DFT (r2SCAN) gives a Zn atom (bonded to 4 O; 3.87 Å from the defect) at interstitial H (charge -1; as a hydroxyl; nearest metals Zn at 2.4 Å, Zn at 2.5 Å, Zn at 2.6 Å, Zn at 2.6 Å and Ga at 3.2 Å) in a-GaZnO (Ga:Zn = 1:2) (remark: such values missed their lab check; a learned potential made the glass; metals trap two of the electrons, and in HSE06 such forms are almost never as stable as charge +1; includes a lasting rearrangement of the glass) a C_Q(⁶⁷Zn) of 27.6 MHz and a quadrupolar asymmetry parameter η_Q of 0.23. r²SCAN with semicore states predicts that a Zn atom (bonded to 4 O at 1.93 to 2.07 Å) in a-GaZnO (Ga:Zn = 1:5) (quenched structure 6, no defects) (remark: such values missed their lab check; a learned potential made the glass) has a C_Q(⁶⁷Zn) of 15.0 MHz.